DFT results

rVV10 run on 1T-ZrTe2 (P-3m1), +3% uniaxial strain along [11-20] finished: density of states within about 0.2 eV of the Fermi level = 0.299 states/eV per atom, mean Fermi velocity = 3.915 10⁵ m/s, energy relative to the unstrained cell = 5.039 meV/atom, uniaxial stress, positive in tension = 1.738 GPa
HSE06 run on hexagonal LaIrAu (P-6m2) finished: density of states within about 0.2 eV of the Fermi level = 0.732 states/eV per atom, mean Fermi velocity = 3.509 10⁵ m/s
MS-B86bl run on Co3Si (P63/mmc), +2.4% uniaxial strain along [0001] finished: density of states within about 0.2 eV of the Fermi level = 0.824 states/eV per atom, energy relative to the unstrained cell = 7.860 meV/atom, uniaxial stress, positive in tension = 10.29 GPa
r²SCAN+D3(BJ)-ATM run on TaTiMo2 (Cmmm), on the lattice of TaWMo2 finished: density of states within about 0.2 eV of the Fermi level = 1.088 states/eV per atom, mean Fermi velocity = 4.081 10⁵ m/s